| Compound | Space group | Method | Cell volume per atom [Å³ per atom] |
|---|---|---|---|
| CaLaMg10 | Pmmm, no. 47 | r2SCAN | 26.5 |
| Mg3CrH7 | Cmcm, no. 63 | r2SCAN | 9.2 |
| SrRuIrAs2 | I-4m2, no. 119 | r2SCAN | 20.2 |
| Li4CuCo5O12 | C2, no. 5 | r²SCAN+U | 9.0 |
| C14H16CuN8O10 | P-1 | r²SCAN+rVV10 | 9.2 |
| Ta2NiIr | I4/mmm, no. 139 | r2SCAN | 15.0 |
| ErCd3 | Cmcm, no. 63 | r2SCAN | 22.8 |
| Na2SrPaS4 | I-4m2, no. 119 | r²SCAN+rVV10 | 24.3 |
| Na3AcSc2Te6 | C2/m, no. 12 | r²SCAN+rVV10 | 31.1 |
| BaCu2In3 | P6/mmm, no. 191 | r2SCAN | 23.1 |
| Au2AgAl | P4/mmm | r2SCAN | 16.7 |
| Mo2RhPt5 | Amm2, no. 38 | r2SCAN | 15.1 |